Computed values

r2SCAN+rVV10 with HSE06 band edges predicts that Pm-3m Ti3AlN(100) on Fm-3m GeTe(100) (remark: this method failed a lab check: a barrier's change between two metals on one substrate) has a Schottky barrier Φ$_n$ of 0.266 eV and a Schottky barrier Φ$_p$ of 0.0157 eV.